Calculated properties

Crystal & Symmetry & System & Method & Remark & ²⁹Si isotropic hyperfine coupling constant [MHz] & ²⁹Si anisotropic hyperfine parameter b (with A∥ = a + 2b) [MHz] \\
\hline
Si-I & - & substitutional zinc next to substitutional arsenic, charge +1, spin 1, about C3v symmetry, nucleus: Si with 4 Si at 2.35 to 2.36 Å, 7.7 Å from the atom with the most spin, mean of 6 alike & DD-PBE0 on HSE06 geometries & the ground state is unsure; probably depends on the cell's size; the isotropic part lacks core polarization & -1.03 & -1.10 \\
quartz (SiO$_2$) & No. 154 & interstitial fluorine next to a fluorine substitutional on oxygen, charge -1, spin 1/2, about C1 symmetry, nucleus: Si with 3 O at 1.63 to 1.65 Å, with the most spin & r2SCAN on HSE06 geometries & this charge is never the stable one; the isotropic part lacks core polarization & -1252 & -53.5 \\